Simulation summary

## CaPt2Sn2 in P21/m, monoclinic
DFT-r2SCAN results
enthalpy of formation: -0.81 eV atom⁻¹

## Ba2NF in R3m
DFT-r2SCAN results
enthalpy of formation: -1.95 eV atom⁻¹

## C4CsF9O3S in P21, monoclinic
r²SCAN+rVV10 results
enthalpy of formation: -1.66 eV atom⁻¹

## C12H4Cl4S4 in P21/c, monoclinic
r²SCAN+rVV10 results
enthalpy of formation: 0.04 eV atom⁻¹

## Ba2IrSn4Zn3 in P-4m2, tetragonal
DFT-r2SCAN results
enthalpy of formation: -0.41 eV atom⁻¹

## Co12P7Tm2 in P-6, hexagonal
DFT-r2SCAN results
enthalpy of formation: -0.75 eV atom⁻¹

## CrPaSi2O8 in I-4m2
r²SCAN+U results
enthalpy of formation: -3.01 eV atom⁻¹

## C3H12BN in P21/c
r²SCAN+rVV10 results
enthalpy of formation: -0.22 eV atom⁻¹